DFT results

According to hybrid DFT (HSE06), orthorhombic Pca2_1 Hf0.5Zr0.5O2 with Y and Ga on 3.12% and 3.12% of the cation sites and compensating V_O on 1.56% of the O sites (stress-free, one quasi-random Hf15Zr15YGaO63 cell) (remark: not checked against measurements) has a ⟨ε_∞⟩ of 4.49.
According to PBEsol with a finer k-mesh on r²SCAN+rVV10 geometries, a wurtzite-structured AlN(0001) thin film with hafnium (0001) top and bottom electrodes shorted together (8 cation planes thick, hcp Hf strained to fit the film, single domain) (remark: the same calculation in HSE06 missed its lab check; an interface reacted) has a Schottky barrier for electrons Φ_Bn (P away from the contact) of 1.96 eV, a Schottky barrier for electrons Φ_Bn (P toward the contact) of 2.33 eV, a hole barrier Φ_h at the interface with negative bound polarization charge of 2.27 eV and a hole Schottky barrier height with polarization pointing toward the interface of 1.91 eV.
According to r²SCAN with semicore states, an O atom (bonded to 1 In, 1 Ga and 1 Zn at 1.80 to 2.06 Å) in amorphous-phase InGaZnO4 (defect-free, quenched sample 3) (remark: such values missed their lab check; a learned potential made the glass) has an oxygen-17 quadrupolar coupling C_Q of 5.57 MHz.
According to r²SCAN with a full core hole, an O atom (neighbours In at 2.02 Å (which has 4 O), In at 2.06 Å (5 O), In at 2.23 Å (6 O)) in amorphous In-Ga-Zn oxide (In:Ga:Zn = 4:1:1) (defect-free, quenched sample 1, 1 eV broadening, energy scale calibrated to ZnO's measured peak) (remark: not checked against measurements; a learned potential made the glass) has an absolute height of the 1st of 4 peaks in the oxygen K-edge absorption spectrum of 0.79 Mb, a cross section at the 2nd of 4 maxima in the O K-edge NEXAFS of 0.75 Mb, an O K-edge NEXAFS cross section at the 3rd of 4 maxima of 0.79 Mb and a σ_abs at the 4th of 4 O K-edge maxima of 0.40 Mb.
According to DFT (r2SCAN), a Zr vacancy in baddeleyite (ZrO2) (charge -4) has a Bader charge on a single Zr atom at 3.5 Å from the defect centre of 2.64 e, a Bader charge on a single O atom at 3.6 Å from the defect centre of -1.30 e and a Bader charge on a single O atom at 3.8 Å from the defect centre of -1.31 e.
According to DFT (r2SCAN), Hf0.5Zr0.5O2 with the monoclinic P21/c structure, Co acceptors on 6.25% of the cation sublattice, O-site vacancies (3.12%) providing charge compensation (stress-free, one quasi-random Hf15Zr15Co2O62 cell) has a tr(ε^S)/3 (static, relative) of 18.3, a minimum principal value of the static relative permittivity tensor at fixed strain of 15.5, an intermediate principal clamped static permittivity ε^S of 19.3 and an ε_max^S (static, largest principal value) of 20.2.
At the r²SCAN+rVV10 level, wurtzite GaN with Mg on 6.25% of the cation sites and W on 2.08% of the cation sites (stress-free, one quasi-random Ga44Mg3WN48 cell) shows a mean Born effective charge of Ga, ⊥ c of 2.66 e, a mean Z*_∥(Ga), parallel to c of 2.78 e, a mean Born effective charge of Mg, ⊥ c of 1.85 e, a mean Z*_∥(Mg), parallel to c of 2.06 e, a mean Born effective charge of W, ⊥ c of 3.35 e and a mean Z*_∥(W), parallel to c of 4.40 e.
At the optB88-vdW//r²SCAN+rVV10 level, the reaction Ta(NtBu)(NMe2)3 → Ta(NtBu)(NMe2)2* + NMe2* (Ta(NtBu)(NMe2)3 = (tert-butylimido)tris(dimethylamido)tantalum) at a full inhibitor layer of (dimethylamino)trimethylsilane (bound by SiMe3(NMe2) → SiC5H14N* + ½ H2; 1.9 per nm²), less one molecule per cell, on bare Ru(0001) (1.57 nm² cell) (remark: not checked against measurements; an unconfirmed saddle) shows an apparent activation energy relative to the separated reactants of -1.75 eV, an energy barrier with respect to the adsorbed state of 0.19 eV and an inhibitor-induced shift in transition-state energy (inhibited minus uninhibited surface, each at its best site) of 1.18 eV.